Simulation summary

- wurtzite AlN [P63mc], Pt on Al's site, charge -1, spin 1, about Cs symmetry, nucleus: Pt with 4 N at 2.11 to 2.17 Å, part of the defect and with the most spin: DD-PBE0 on HSE06 geometries (remark: transition-metal guests' couplings missed their lab check; much of the isotropic part may be the PAW potential's error; the orbital term is left out, and may be large) isotropic ¹⁹⁵Pt hyperfine coupling a -681 MHz
- diamond cubic Si [Fd-3m], Pt on Si's site next to interstitial Li, charge -1, spin 1, about Cs symmetry, nucleus: Pt with 4 Si at 2.32 to 2.35 Å and 1 Li at 2.45 Å, part of the defect and with the most spin: r2SCAN on HSE06 geometries (remark: transition-metal guests' couplings missed their lab check; the ground state is unsure; sensitive to the k-mesh; much of the isotropic part may be the PAW potential's error; rough, as it's sensitive to the k-mesh; the orbital term is left out, and may be large; in a test radical the isotropic part was over 25% off the all-electron value) isotropic ¹⁹⁵Pt hyperfine coupling a -61.5 MHz
- sapphire (Al₂O₃), Pt at an interstitial site, charge +1, spin 1/2, about C1 symmetry, nucleus: Pt with 5 O at 2.02 to 2.31 Å and 1 Al at 2.19 Å, part of the defect and with the most spin: r2SCAN on HSE06 geometries (remark: transition-metal guests' couplings missed their lab check; much of the isotropic part may be the PAW potential's error; the orbital term is left out, and may be large; in a test radical the isotropic part was over 25% off the all-electron value) isotropic ¹⁹⁵Pt hyperfine coupling a -2185 MHz
- GaN, Pt replacing Ga, charge -1, spin 1, about C3v symmetry, nucleus: Pt with 4 N at 2.09 to 2.18 Å, part of the defect and with the most spin: PBEsol on HSE06 geometries (remark: transition-metal guests' couplings missed their lab check; much of the isotropic part may be the PAW potential's error; the orbital term is left out, and may be large) isotropic ¹⁹⁵Pt hyperfine coupling a -395 MHz